Computed values

Zn3NiGd2 (Pmm2, orthorhombic) by PBEsol => distance from Ni to its farthest first-shell neighbor 2.498 Å
Pt2UGe2 (P4/nmm, tetragonal) by r²SCAN => formation energy per atom -0.72 eV atom⁻¹
Bi4InSe7 (P-3m1, trigonal) by rVV10 => formation energy per atom -0.38 eV atom⁻¹
SnGe2S4Te2 (Cm, monoclinic) by HSE06 (remark: doubtful: it includes the strain energy of another functional's geometry) => formation energy per atom -0.11 eV atom⁻¹
Ba3Si2Ge2 (Immm, orthorhombic) by LDA => mean atomic volume 27.5 Å^3/atom
8H-silicon carbide, under biaxial strain of -2.4% in the (11-20) plane, other dimensions fixed by GFN1-xTB (tight binding) => mh* (harmonic average over directions) 0.862 m_e, strain energy 21.64 meV atom⁻¹, average in-plane stress (σxx + σyy)/2 (tensile > 0) -13.43 GPa; vs experiment: unstrained SiC (α, hexagonal, P63mc): hole mass 1 m_e
Cr3Te4 (R-3, rhombohedral) by r²SCAN => ρ_calc 6.857 g/cm3, mean nearest-neighbor separation 2.544 Å, lattice parameter a 10.06 Å, lattice constant c 11.04 Å, Te-site bond distance averaged over the first neighbor shell 2.674 Å
CaIn2CdCl6 (R3) by r²SCAN0 => calculated lowest direct band-gap energy E_dir 5.458 eV
VNb2ZrN4 (P2/m, monoclinic), AFM stacking of FM (001) layers by PBEsol (remark: doubtful: the cells may be in different spin or electronic states, so their differences needn't come from the stated change) => mean atomic volume 10.3 Å^3/atom
Co2AgAl (P4/mmm), on the lattice of Co2CuAl by PBEsol => mean nearest-neighbor separation 2.498 Å, average Ag-site bond length (12 nearest neighbors) 2.508 Å
Ni3Pt4RuSi4 (Pm, monoclinic) by SevenNet-0 (machine-learned potential) => mean atomic volume 13.2 Å^3/atom
IrSnF6 (R-3, rhombohedral), in the PbIrF6 lattice by LDA => net magnetization 0.02 μB/atom